DFT results

| formula | space group | system | functional | remark | result |
|---|---|---|---|---|---|
| TiCrIrZn | F-43m | - | PET-OMat-S (machine-learned potential) | without LO-TO splitting | highest Γ-point phonon frequency 258 1/cm |
| Ta2MnPd9 | I4/mmm | +2.4% uniaxial strain along [100] | r2SCAN | not the ground state | magnetization M 0.42 μ_B/atom |
| Ga4TeSeS2 | - | sheet, +0.75% uniaxial strain along a shortest lattice vector | HSE06+D3(BJ) | - | calculated smallest valence-to-conduction band gap at the same k-point 2.435 eV |
| Sc4As2PSe | P4/mmm | - | MS-PBEl | - | near-Fermi-level density of states (DOS, window half-width ≈ 0.2 eV) 0.214 states/eV per atom |